First-principles data

Compound  Case  Theory  Remark  Segregation energy relative to the equivalent site in bulk CuAl2 (negative if bound), most stable site [eV]
chlorine substituted on the Cu sublattice at the symmetric (112)[1-10] tilt grain boundary in θ-CuAl2  areal solute density 1.21 atoms/nm²  DFT-PBEsol  not checked against measurements; may include another fault beside the boundary; a lower structure may exist  -1.72